DFT results

compound, space group, case, method, average outward displacement of the defect's nearest neighbors [Å], maximum host-atom displacement [Å]
scandium iron germanide (ScFeGe), P4/nmm, "neutral vacancy on the scandium sublattice, supercell of 24 atoms", r2SCAN meta-GGA, -0.027, 0.070
AlSbSe4, C2/m, "neutral vacancy on the antimony sublattice, supercell of 36 atoms", r2SCAN+D3(BJ), -0.506, 1.507
Rb2HgC4N4, I41/amd, "neutral carbon antisite on the nitrogen site, supercell of 44 atoms", HSE06 hybrid DFT, 0.049, 0.321
HfPTe, C2/m, "neutral vacancy on the tellurium sublattice, supercell of 30 atoms", r2SCAN meta-GGA, 0.155, 0.195